Calculated properties

- AgCu3Au3In (P-6m2), 1 + 1 superlattice: PET-MAD-S 1.6 (machine-learned potential) shear modulus (Hill average) 17.46 GPa, Young's modulus (Hill average) 49.78 GPa, elastic constant C11 125.2 GPa, elastic constant C12 109.9 GPa, elastic constant C13 93.54 GPa, elastic constant C33 163.4 GPa
- CaRhSi (P4/nmm): PET-OMat-S (machine-learned potential) shear modulus (Hill average) 42.65 GPa, Young's modulus (Hill average) 103.9 GPa, elastic constant C11 152.0 GPa, elastic constant C12 55.04 GPa, elastic constant C13 39.25 GPa, elastic constant C33 56.59 GPa
- TiTaSi2 (P21/m), (4,4) superlattice: MACE-MPA-0 (machine-learned potential) shear modulus (Hill average) 95.43 GPa, Young's modulus (Hill average) 241.2 GPa, Poisson's ratio (Hill average) 0.264, longitudinal speed of sound in a polycrystal 6.129 km/s, transverse speed of sound in a polycrystal 3.471 km/s, elastic Debye temperature 466.6 K
- Pt2Ir2W (P4/n), (2,2) superlattice: PET-OMat-S (machine-learned potential) shear modulus (Hill average) 136.8 GPa, Young's modulus (Hill average) 354.1 GPa, Poisson's ratio (Hill average) 0.294, longitudinal speed of sound in a polycrystal 4.729 km/s, transverse speed of sound in a polycrystal 2.555 km/s, elastic Debye temperature 342.8 K
- RhCoCr4 (F-43m), (1,1) superlattice: PET-OMat-S (machine-learned potential) shear modulus (Hill average) 96.70 GPa, Young's modulus (Hill average) 253.8 GPa, highest zone-centre vibration of the computed cell 318.4 cm⁻¹, Poisson's ratio (Hill average) 0.312, longitudinal speed of sound in a polycrystal 6.451 km/s, transverse speed of sound in a polycrystal 3.370 km/s
- NiCoHf2 (Amm2): PET-OMat-S (machine-learned potential) shear modulus (Hill average) 36.39 GPa, Young's modulus (Hill average) 101.1 GPa, Poisson's ratio (Hill average) 0.389, longitudinal speed of sound in a polycrystal 4.035 km/s, transverse speed of sound in a polycrystal 1.719 km/s, elastic Debye temperature 229.6 K
- Fe6WMo (Amm2), (1,1) superlattice: EAM (force field) shear modulus (Hill average) 91.04 GPa, Young's modulus (Hill average) 238.3 GPa, highest zone-centre vibration of the computed cell 308.4 cm⁻¹, Poisson's ratio (Hill average) 0.309, longitudinal speed of sound in a polycrystal 5.683 km/s, transverse speed of sound in a polycrystal 2.989 km/s
- InCuV (P4/nmm): PET-OMat-S (machine-learned potential) shear modulus (Hill average) 55.81 GPa, Young's modulus (Hill average) 144.0 GPa, elastic constant C11 165.8 GPa, elastic constant C12 102.7 GPa, elastic constant C13 81.47 GPa, elastic constant C33 168.1 GPa